{"formula": "Ga7AlAs8", "sg": "F-43m", "case": "Ta on Al's site, an ordered alloy", "xc": "r²SCAN with HSE06 band edges", "remark": "such peaks were too low in GaN", "free-to-bound emission peak (radiative electron capture, initial q = +1) [eV]": 0.80}
{"formula": "monoclinic GaAl7N8", "sg": "Cm", "case": "Gd_Al, ordered compound, not a random alloy, Wyckoff site 2a, 4 × N at d_avg = 1.90 Å", "xc": "r²SCAN with HSE06 band edges + a polaron self-interaction correction", "remark": "such peaks were too low in GaN", "free-to-bound emission peak (radiative electron capture, initial q = +1) [eV]": 4.09}
{"formula": "rhombohedral Sb2Te3", "sg": "R-3m", "case": "Co on Sb's site", "xc": "r²SCAN+rVV10 with HSE06 band edges", "remark": "an unsure finite-size correction; a charge may not be stable; such peaks were too low in GaN; this method missed its lab check on levels", "free-to-bound emission peak (radiative electron capture, initial q = -1) [eV]": 0.17}
{"formula": "monoclinic ScAl7N8", "sg": "Cm", "case": "Nb_Al, ordered compound, not a random alloy, Wyckoff site 2a, 4 × N at d_avg = 1.91 Å", "xc": "r²SCAN with HSE06 band edges", "remark": "such peaks were too low in GaN", "vertical emission energy for radiative hole capture by the +1 state [eV]": 2.19}
{"formula": "CuAu-ordered GaAlAs2", "sg": "P-4m2", "case": "Nb on Al's site, an ordered alloy", "xc": "r²SCAN with HSE06 band edges", "remark": "such peaks were too low in GaN", "free-to-bound emission peak (radiative electron capture, initial q = +1) [eV]": 1.16}
{"formula": "InAlP2", "sg": "P-4m2", "case": "C on Al's site", "xc": "r²SCAN with HSE06 band edges", "remark": "such peaks were too low in GaN; this method missed its lab check on levels", "vertical emission energy for radiative hole capture by the 0 state [eV]": 0.63}
{"formula": "α-quartz GeO2", "sg": "P3121", "case": "Pd_i", "xc": "r²SCAN with HSE06 band edges", "remark": "a lower state may be missing; an unsure finite-size correction; such peaks were too low in GaN", "free-to-bound emission peak (radiative electron capture, initial q = +2) [eV]": 2.20}
{"formula": "2H-MoTe2", "case": "Sn_Mo", "xc": "r²SCAN+rVV10 with HSE06 band edges", "remark": "such peaks were too low in GaN", "free-to-bound emission peak (radiative electron capture, initial q = 0) [eV]": 0.59}
{"formula": "MgZnSe2", "sg": "P-4m2", "case": "Ni on Mg's site, an ordered alloy", "xc": "r²SCAN+rVV10 with HSE06 band edges", "remark": "such peaks were too low in GaN; this method missed its lab check on levels", "vertical emission energy for radiative hole capture by the -1 state [eV]": 2.04}
{"formula": "tetragonal Al2SbAs", "sg": "P-4m2", "case": "Rh_Al, chemically ordered alloy", "xc": "r²SCAN+rVV10 with HSE06 band edges", "remark": "such peaks were too low in GaN", "free-to-bound emission peak (radiative electron capture, initial q = +1) [eV]": 0.85}
{"formula": "rhombohedral BaTiO3", "case": "Ag_Ti", "xc": "r²SCAN with HSE06 band edges", "remark": "such peaks were too low in GaN", "vertical emission energy for radiative hole capture by the -3 state [eV]": 1.50}
{"formula": "cubic ZnSe", "case": "Pd_i", "xc": "r²SCAN with HSE06 band edges", "remark": "a lower state may be missing; such peaks were too low in GaN", "free-to-bound emission peak (radiative electron capture, initial q = +1) [eV]": 1.17}
{"formula": "HfZrO4", "sg": "P21", "case": "Er_Zr, chemically ordered alloy", "xc": "r²SCAN with HSE06 band edges + a polaron self-interaction correction", "remark": "a charge may not be stable; such peaks were too low in GaN; this method missed its lab check on levels", "free-to-bound emission peak (radiative electron capture, initial q = 0) [eV]": 3.91}
{"formula": "orthorhombic MgZnO2", "sg": "Pmc21", "case": "B_O, ordered alloy, 2a site coordinated by 2 Mg and 2 Zn at an average distance of 1.98 Å", "xc": "r²SCAN with HSE06 band edges", "remark": "an unsure finite-size correction; such peaks were too low in GaN", "free-to-bound emission peak (radiative electron capture, initial q = +5) [eV]": 1.49}
{"formula": "rhombohedral perovskite LaAlO3", "case": "Au_i", "xc": "r²SCAN with HSE06 band edges", "remark": "a lower state may be missing; a charge may not be stable; such peaks were too low in GaN", "free-to-bound emission peak (radiative electron capture, initial q = +2) [eV]": 1.73}
{"formula": "ferroelectric LiNbO3", "case": "Fe_Li", "xc": "r²SCAN with HSE06 band edges", "remark": "such peaks were too low in GaN; this method missed its lab check on levels", "vertical emission energy for radiative hole capture by the +1 state [eV]": 2.52}
{"formula": "cubic BAs", "sg": "F-43m", "case": "Ca on B's site", "xc": "r²SCAN with HSE06 band edges", "remark": "such peaks were too low in GaN; this method missed its lab check on levels", "free-to-bound emission peak (radiative electron capture, initial q = 0) [eV]": 0.76}
{"formula": "rhombohedral Bi2Te3", "sg": "R-3m", "case": "Ti_Bi", "xc": "r²SCAN+rVV10 with HSE06 band edges", "remark": "such peaks were too low in GaN; this method missed its lab check on levels", "vertical emission energy for radiative hole capture by the 0 state [eV]": 0.39}
{"formula": "Ga3AlP4", "sg": "P-43m", "case": "Zr on Al's site, an ordered alloy", "xc": "r²SCAN with HSE06 band edges", "remark": "such peaks were too low in GaN; this method missed its lab check on levels", "vertical emission energy for radiative hole capture by the 0 state [eV]": 1.36}
{"formula": "ZrSiO4", "sg": "I41/amd", "case": "interstitial Mo", "xc": "r²SCAN with HSE06 band edges", "remark": "a lower state may be missing; an unsure finite-size correction; such peaks were too low in GaN", "free-to-bound emission peak (radiative electron capture, initial q = +3) [eV]": 2.64}
{"formula": "GaAl3P4", "sg": "P-43m", "case": "I on P's site, an ordered alloy", "xc": "r²SCAN with HSE06 band edges", "remark": "such peaks were too low in GaN", "vertical emission energy for radiative hole capture by the 0 state [eV]": 1.44}
{"formula": "monoclinic Al7BN8", "sg": "Cm", "case": "Re_B, chemically ordered alloy", "xc": "r²SCAN with HSE06 band edges", "remark": "such peaks were too low in GaN", "free-to-bound emission peak (radiative electron capture, initial q = +2) [eV]": 2.11}
{"formula": "orthorhombic PbZrO3", "case": "C_i", "xc": "r²SCAN with HSE06 band edges", "remark": "a lower state may be missing; such peaks were too low in GaN", "vertical emission energy for radiative hole capture by the -2 state [eV]": 1.72}
{"formula": "Si2CN4", "sg": "Aea2", "case": "Ta on Si's site", "xc": "r²SCAN with HSE06 band edges", "remark": "such peaks were too low in GaN; this method missed its lab check on levels", "vertical emission energy for radiative hole capture by the 0 state [eV]": 2.36}
{"formula": "tetragonal PbTiO3", "sg": "P4mm", "case": "Pd_Pb", "xc": "r²SCAN with HSE06 band edges", "remark": "such peaks were too low in GaN", "vertical emission energy for radiative hole capture by the -2 state [eV]": 0.94}
{"formula": "sphalerite-type CdTe", "case": "C_Cd", "xc": "r²SCAN+rVV10 with HSE06 band edges", "remark": "such peaks were too low in GaN", "free-to-bound emission peak (radiative electron capture, initial q = +1) [eV]": 0.72}
{"formula": "zincblende ZnS", "case": "Ti_i", "xc": "r²SCAN with HSE06 band edges", "remark": "a lower state may be missing; such peaks were too low in GaN", "vertical emission energy for radiative hole capture by the +1 state [eV]": 1.47}
{"formula": "cubic MgZn7Se8", "sg": "F-43m", "case": "Ta_i, chemically ordered alloy", "xc": "r²SCAN with HSE06 band edges", "remark": "a lower state may be missing; such peaks were too low in GaN", "vertical emission energy for radiative hole capture by the +1 state [eV]": 1.44}
{"formula": "galena (PbS)", "sg": "Fm-3m", "case": "B_i", "xc": "r²SCAN+rVV10 with HSE06 band edges", "remark": "a lower state may be missing; such peaks were too low in GaN; this method missed its lab check on levels", "vertical emission energy for radiative hole capture by the +1 state [eV]": 0.37}
{"formula": "ferroelectric LiTaO3", "case": "As_i", "xc": "r²SCAN with HSE06 band edges", "remark": "a lower state may be missing; such peaks were too low in GaN", "vertical emission energy for radiative hole capture by the -1 state [eV]": 2.49}